DFT results

| formula | system | functional | remark | result |
|---|---|---|---|---|
| RuCl2(CO)3(a) → RuCl2(CO)2(a) + CO(a) on Ru(0001) precovered with 7.9 × 10¹⁴ NH/cm² | lateral cell area: 1.02 nm² | RPBE//rev-vdW-DF2 | the layer rearranges into a higher form than its reference, and a lower one may exist; the barrier may be too high, as the path starts above the reactants' lowest state | activation barrier relative to the adsorbed reactant 0.47 eV |
| the reaction H2O* → OH* + H* on Mo(110) precovered with 1.7 PhEt per nm² | 1.75 nm² cell, PhEt: ethylbenzene | r2SCAN+rVV10//rev-vdW-DF2 | the same calculation in rev-vdW-DF2 missed its lab check on clean surfaces' barriers; the search may have missed a lower arrangement of the layer | activation barrier relative to the adsorbed reactant 0.48 eV; reverse reaction barrier with respect to separately adsorbed products 2.00 eV |